First-principles data

Task: estimate the RPBE//rev-vdW-DF2 result for the elementary step CH2CHCHCH2O* + * → CH2CHCHCH2* + O* on Ru(10-15) (remark: not checked against measurements).
Answer: reaction energy relative to isolated adsorbed species, without coadsorbate interactions -1.12 eV